[r2SCAN ΔSCF on r2SCAN+rVV10 geometries] hydroxylated (-111) surface of monoclinic HfO2 with 2.3 terminal and 2.3 bridging OH groups per nm², surface Hf atom (bonded to 6 O, and to N of the adsorbate; 1.5 Å below the adsorbate-free surface's top heavy atom) beside intact adsorbed ZrCp(NMe2)3, coverage 0.76 per nm² (remark: its lab check passed, but had no case like this; its calibration, in a metal, may not carry over; less sure for a transition metal in a compound): core-level Hf 4f7/2 binding energy (from the vacuum level of the adsorbate-free surface, calibrated to one measured line) = 21.42 eV